First-principles data

We ran HSE06 on Sn2GeSi7 [Imm2] and found that its calculated band gap is 0.52 eV.

We ran PBEsol on LiSrLaZr3O9 [P3m1] (remark: doubtful: it includes the strain energy of another functional's geometry) and found that its formation energy is -3.33 eV per atom.

When ordered In₀.₂₅Al₀.₇₅P₀.₅As₀.₅ [#25] (under biaxial strain of +3% in the (010) plane) is calculated with GFN1-xTB (tight binding), the energy relative to the unstrained cell is 14.04 meV/atom and the mean in-plane stress, positive in tension is 3.339 GPa.

We ran PBE on ordered CuAl₀.₅Ga₀.₅O₂ [#164] and found that its volume is 10.9 Å³ per atom.

We ran HSE06@PBE on Ca₂PbHf₃O₉ [#123] (using the Sr₂PbHf₃O₉ cell parameters) and found that its calculated band gap is 4.16 eV.

We ran PBE+U on PbFeVO₅ [#12] and found that its formation energy is -1.92 eV per atom.

We ran SevenNet-0 (machine-learned potential) on Y2ScAlO6 [P-6m2] and found that its bulk modulus is 159 GPa.

When LaB6 [Pm-3m] is calculated with PBE, the lowest optical phonon at the zone centre (negative if imaginary) is 182.9 cm⁻¹.

We ran PET-OMAD-S (machine-learned potential) on RbYS₂ [#166] (under biaxial strain of +2% in the (11-20) plane) (remark: without LO-TO splitting) and found that its highest zone-center phonon is 260 cm⁻¹.

When Fe₃Ga [#225] (using the Fe₃Si cell parameters) is calculated with PBEsol, the mean distance to the nearest neighbour is 2.395 Å and the mean distance from the Ga site to its 8 nearest neighbours is 2.395 Å.

We ran PBEsol on TiMo₃N₄ [#187] and found that its formation energy is -0.88 eV per atom.

When AlSbP₂Br₂ [#10] (pressure: 4 GPa) is calculated with PBEsol, the longest distance from P to its first shell of neighbours is 2.115 Å and the change in volume is -8.012 %.

When cubic silicon nitride (under biaxial strain of +0.75% in the (001) plane) is calculated with r²SCAN+D3(BJ), the electron effective mass is 0.38 electron masses. Experimentally, Si3N4 (amorphous) has an electron mass of 0.5 m_e (film, approximate value).

We ran PBE+D3(BJ) on WMo3Te8 [Pm] (+3% biaxial strain in the (001) plane, other dimensions held) and found that its calculated band gap is 0.00 eV.

When TaTi₃Si₃Ge [#6] (shear strain of +3.6% between the [100] and [010] directions) is calculated with optB88-vdW, the density of states within about 0.2 eV of the Fermi level is 0.609 states/eV per atom, the energy relative to the unstrained cell is 3.113 meV/atom and the shear stress is 1.621 GPa.

When HfPtS₄ [#10] is calculated with MS2, the hole mass (harmonic mean over directions) is 0.649 m_e.

When MgB2F8 [P-3m1] is calculated with SevenNet-0+D3(BJ) (machine-learned potential), the volume is 11.7 Å³ per atom.

When Si₆C₅Ge [#8] (under biaxial strain of +1.2% in the (001) plane) is calculated with PBE, the density of states within about 0.4 eV of the Fermi level is 0.078 states/eV per atom, the energy relative to the unstrained cell is 3.742 meV/atom and the mean in-plane stress, positive in tension is 4.625 GPa.

When TlAgNiF4 [I4mm] is calculated with LDA+U, the electron effective mass is 0.68 electron masses.

When GeHf₂O₆ [#21] (under biaxial strain of -1% in the (100) plane) is calculated with r²SCAN (remark: doubtful), the hole mass (harmonic mean over directions) is 2.829 m_e.

When Ge₇C [#12] (under biaxial strain of +1.5% in the (001) plane) is calculated with GFN1-xTB (tight binding), the density of states within about 0.4 eV of the Fermi level is 0.110 states/eV per atom, the energy relative to the unstrained cell is 4.287 meV/atom and the mean in-plane stress, positive in tension is 2.086 GPa.

We ran PBE+D3(BJ) on NbWSe₄ [#187] (under biaxial strain of +1.2% in the (0001) plane) and found that its lattice constant a is 3.385 Å, its lattice constant c is 12.59 Å, its density is 7.875 g/cm³, its mean distance to the nearest neighbour is 2.570 Å, its shortest distance from Se to its first shell of neighbours is 2.554 Å and its longest distance from Se to its first shell of neighbours is 2.585 Å.

When YScGa₂N₄ [#8] (pressure: 6 GPa) is calculated with PET-OMAD-S (machine-learned potential), the volume is 11.0 Å³ per atom.

When MnFe₂Al [#139] is calculated with PBEsol (remark: doubtful), the formation energy is -0.23 eV per atom.

We ran PBE on ordered Ga₁.₅Al₁.₅BiN₂ [#8] and found that its density of states within about 0.4 eV of the Fermi level is 0.099 states/eV per atom.

We ran MACE-MPA-0 (machine-learned potential) on VZrTiN₃ [#156] (shear strain of +3% between the [11-20] and [0001] directions) and found that its energy relative to the unstrained cell is 3.865 meV/atom and its shear stress is 4.101 GPa.

We ran PBE on ordered W₀.₅Mo₀.₅ [#67] (under biaxial strain of +1% in the (010) plane) and found that its volume is 16.1 Å³ per atom.

When Sm₂NiAl₆Ge₄ [#166] is calculated with PBE, the volume is 20.0 Å³ per atom.

We ran BLYP on CdZn₅O₆ [#8] and found that its formation energy is -1.51 eV per atom.

When a 2D sheet of ordered SnS₁.₅Se₀.₅ is calculated with PBE+SOC (remark: doubtful), the electron affinity is 5.09 eV.

We ran MACE-MPA-0 (machine-learned potential) on Y₂CaSe₄ [#227] and found that its volume is 31.4 Å³ per atom.

When HgMnTe₂ [#115] (under biaxial strain of +1.5% in the (001) plane) is calculated with PBE, the lattice constant a is 4.638 Å, the lattice constant c is 6.283 Å, the density is 6.274 g/cm³, the mean distance to the nearest neighbour is 2.763 Å, the shortest distance from Te to its first shell of neighbours is 2.722 Å and the longest distance from Te to its first shell of neighbours is 2.885 Å.